VN [P-6m2], solute Fe atoms, chemical potentials bounded by the elemental phases or spontaneous vacancy formation, competing compounds not considered
functional: DFT-r2SCAN
remark: this method missed its lab check; this route is in doubt
equilibrium activation energy of diffusion by N vacancies, from its most stable site (V-rich): 6.01 eV
equilibrium activation energy of diffusion by N vacancies, from its most stable site (N-rich): 14.14 eV